Calculated properties

| formula | symmetry | case | method | remark | result |
|---|---|---|---|---|---|
| GaSb-I | - | Ta interstitial (Ta_i) | HSE06 | an unsure finite-size correction; a lower state may be missing; spin-orbit coupling matters here, and is left out; less sure for a partly filled d or f shell; this method missed its lab check | (+/2+) charge transition level above the VBM 0.49 eV; (+/2+) charge transition level below the CBM 0.39 eV; (0/+) charge transition level above the VBM 0.77 eV; (0/+) charge transition level below the CBM 0.10 eV |
| B-Ta2O5 | C2/c | Ir on the Ta site (IrTa) | r²SCAN | - | nearest-neighbor Ir-O distance (charge state 0) 1.83 angstrom; iridium displacement from the lattice site in the 0 charge state 0.14 angstrom; nearest-neighbor Ir-O distance (charge state -1) 1.93 angstrom; iridium displacement from the lattice site in the -1 charge state 0.18 angstrom; nearest-neighbor Ir-O distance (charge state -2) 1.97 angstrom; iridium displacement from the lattice site in the -2 charge state 0.20 angstrom |